DFT results

orthorhombic AlInMgO₄ [Imma]
functional: DFT (PBEsol)
effective mass of electrons: 0.30 mₑ

CsGeO6I [P312]
functional: PBEsol+D3(BJ)
effective mass of electrons: 0.61 mₑ

rhombohedral Hf₃S₅Te [R3]
functional: rVV10
effective mass of electrons: 0.59 mₑ

trigonal InCdRbI₆ [P312]
functional: r2SCAN meta-GGA
effective mass of electrons: 0.68 mₑ

tetragonal Zn₂OSe [I4̄2d]
functional: DFT (PBEsol)
effective mass of electrons: 0.09 mₑ

tetragonal Li₄Cs₄Te₃S [I4mm]
functional: rMGGAC
remark: doubtful
effective mass of electrons: 0.77 mₑ

Al6P2As3Sb [Pmm2]
functional: r2SCAN meta-GGA
remark: doubtful
effective mass of electrons: 0.32 mₑ

rhombohedral Zn₃CdSiO₆ [R3m]
functional: vdW-DF2
remark: doubtful: the gap is so narrow that the bands may be inverted
effective mass of electrons: 0.10 mₑ